Computed values

Calculations on a neutral selenium-site vacancy (site 5 of 7) in Pt₃SnSSe₇ (P3m1) (periodic cell with 48 atoms) with r²SCAN yield a DOS within ~0.4 eV of EF of 0.194 states/eV per atom. Calculations on a (100) slab of Sc₃SiSe (approximately 15 Å thick, indexed in the ordered unit cell, with Fe on the outermost Sc sites) with PBEsol yield a total magnetic moment per atom of 0.10 μB per atom.